V-phase AlSc$_{2}$Si$_{2}$ / r²SCAN / energy of formation: -0.74 eV per atom
BiSeBr (P3m1) / r2SCAN+rVV10 / density: 6.45 g/cm³ / energy above competing phases: 7 meV/atom / cohesive energy: 2.87 eV/atom [measured: BiSeBr (Pnma): density 6.94 g/cm³ (298 K, X-ray)]
RhPd3Be4 (Im-3m) / r²SCAN / energy of formation: -0.65 eV per atom
GeBr$_{2}$ (P-3m1) / r2SCAN+D4 / density: 4.34 g/cm³ / energy above competing phases: 27 meV/atom
LuCdCBr (P-3m1) / r2SCAN+D4 / energy of formation: -0.64 eV per atom
Al$_{2}$BaLi$_{6}$ (P-3m1) / r²SCAN / density: 1.82 g/cm³ / cohesive energy: 2.13 eV/atom
Bi$_{3}$PbAc$_{4}$ (R-3m) / r2SCAN+rVV10 / volume: 40.4 Å³ per atom
WZnSr$_{2}$N$_{4}$ (P2$_{1}$/m) / r²SCAN / computed band gap: 2.17 eV